DFT results

When BaLa<sub>2</sub>Ag (P4mm, #99) is calculated with DFT (r2SCAN), the free-carrier plasma frequency is 3.01 eV, the RMS Fermi velocity is 3.96 ×10⁵ m/s, the λ × ρ<sub>0</sub> is 22.3 ×10⁻¹⁶ Ω m², the ω<sub>p</sub>,min is 2.58 eV, the largest principal plasma frequency is 3.20 eV and the ρ × λ (best axis) is 19.5 ×10⁻¹⁶ Ω m².
We ran DFT (r2SCAN) on RhPd<sub>6</sub>Au (P4/mmm, #123) and found that its free-carrier plasma frequency is 4.89 eV, its RMS Fermi velocity is 3.62 ×10⁵ m/s, its λ × ρ<sub>0</sub> is 9.61 ×10⁻¹⁶ Ω m², its ω<sub>p</sub>,min is 4.26 eV, its largest principal plasma frequency is 5.18 eV and its ρ × λ (best axis) is 8.41 ×10⁻¹⁶ Ω m².
When YAuAs<sub>2</sub> (Cmce, #64) is calculated with DFT (r2SCAN), the free-carrier plasma frequency is 3.49 eV, the RMS Fermi velocity is 8.20 ×10⁵ m/s, the λ × ρ<sub>0</sub> is 37.0 ×10⁻¹⁶ Ω m², the ω<sub>p</sub>,min is 1.19 eV, the largest principal plasma frequency is 5.53 eV and the ρ × λ (best axis) is 16.5 ×10⁻¹⁶ Ω m².
We ran DFT (r2SCAN) on Sc<sub>6</sub>Sn<sub>2</sub>Sb (P-62m, #189) and found that its free-carrier plasma frequency is 1.93 eV, its RMS Fermi velocity is 2.08 ×10⁵ m/s, its λ × ρ<sub>0</sub> is 29.9 ×10⁻¹⁶ Ω m², its ω<sub>p</sub>,min is 1.60 eV, its largest principal plasma frequency is 2.46 eV and its ρ × λ (best axis) is 19.1 ×10⁻¹⁶ Ω m².
We ran DFT (r2SCAN) on Mg<sub>5</sub>Al<sub>2</sub>Sn (I4/mcm, #140) and found that its free-carrier plasma frequency is 5.17 eV, its RMS Fermi velocity is 6.98 ×10⁵ m/s, its λ × ρ<sub>0</sub> is 14.0 ×10⁻¹⁶ Ω m², its ω<sub>p</sub>,min is 4.85 eV, its largest principal plasma frequency is 5.32 eV and its ρ × λ (best axis) is 13.0 ×10⁻¹⁶ Ω m².
We ran DFT (r2SCAN) on HfVPt<sub>6</sub> (P4/mmm, #123) and found that its free-carrier plasma frequency is 3.18 eV, its RMS Fermi velocity is 3.62 ×10⁵ m/s, its λ × ρ<sub>0</sub> is 19.1 ×10⁻¹⁶ Ω m², its ω<sub>p</sub>,min is 3.11 eV, its largest principal plasma frequency is 3.21 eV and its ρ × λ (best axis) is 18.8 ×10⁻¹⁶ Ω m².
When LaCH (C2/m, #12) is calculated with DFT (r2SCAN), the free-carrier plasma frequency is 3.02 eV, the RMS Fermi velocity is 4.42 ×10⁵ m/s, the λ × ρ<sub>0</sub> is 25.9 ×10⁻¹⁶ Ω m², the ω<sub>p</sub>,min is 2.01 eV, the largest principal plasma frequency is 3.98 eV and the ρ × λ (best axis) is 16.7 ×10⁻¹⁶ Ω m².
When Mn<sub>2</sub>Co<sub>2</sub>RhPtAl<sub>2</sub> (P-4m2, #115) is calculated with DFT (r2SCAN), the free-carrier plasma frequency is 3.90 eV, the RMS Fermi velocity is 4.98 ×10⁵ m/s, the λ × ρ<sub>0</sub> is 17.4 ×10⁻¹⁶ Ω m², the ω<sub>p</sub>,min is 3.84 eV, the largest principal plasma frequency is 4.01 eV and the ρ × λ (best axis) is 16.7 ×10⁻¹⁶ Ω m².